Task: estimate the r2SCAN+rVV10 result for a top Hf atom (originally bonded to 5 O) carrying 2 OCH3 (the surface has 2 H on its O atoms) on clean amorphous HfO2 surface (1.19 nm² cell) (remark: a state may be metastable; one patch of a glass that a learned potential made).
Answer: Bader charge on Hf 2.70 e, combined Bader charge of the ligands -1.33 e, outward relaxation of the Hf atom 0.17 Å, shortest hafnium–surface bond length 1.98 Å and CN of Hf to the surface (remaining bonds, excluding ligands) 4